| formula | symmetry | case | theory | average volume per atom [A^3/atom] |
|---|---|---|---|---|
| LiBiTi2O6 | R3 | ε_biax = +1% in the (0001) plane | DFT-r2SCAN | 11.6 |